Computed values

We ran r2SCAN meta-GGA on BaCoIn4 (space group Pmma, no. 51) and found that its magnetic moment per atom is 0.0 μB/atom.

We ran r2SCAN+rVV10 on RbYNiS3 (space group P21/m) and found that its magnetic moment per atom is 0.0 μB/atom.

When Rb2Np2PuSe6 (space group C2/m) is calculated with r2SCAN+rVV10, the magnetic moment per atom is 0.0 μB/atom.

We ran r2SCAN meta-GGA on In2NSc6 (space group Fm-3m, no. 225) and found that its magnetic moment per atom is 0.2 μB/atom.

We ran r2SCAN+rVV10 on CaCl6Cs2Cu (space group I4/mmm, no. 139) and found that its magnetic moment per atom is 0.0 μB/atom.

When Br7H18N6Ru2Zn (space group P21/m, no. 11) is calculated with r2SCAN+rVV10, the magnetic moment per atom is 0.0 μB/atom.

We ran r2SCAN meta-GGA on NpS6Tl3V2 (space group C2/m, no. 12) and found that its magnetic moment per atom is 0.7 μB/atom.

We ran r2SCAN meta-GGA on CuFe3Pt6 (space group P21/m, no. 11) and found that its magnetic moment per atom is 1.2 μB/atom.